| crystal | space group | system | functional | remark | step formation energy E_step per unit cell along the step [meV] | E_step per unit length [meV/Å] |
|---|---|---|---|---|---|---|
| hexagonal Co | P63/mmc | [-12-10] step (for a miscut toward (0001)) on the (10-11) surface, one-layer step derived from non-reconstructed vicinal (10-12), 5.5 Å terraces capped by a narrowly spaced plane pair, energetically preferred edge termination at the PBEsol level, its lowest-coordination site being Co with 7 nearest neighbors | RPBE on rescaled PBEsol geometries | the same calculation in r2SCAN+rVV10 missed its lab check; depends on the convention for the terraces' area, here their perpendicular projection | 192 | 76.4 |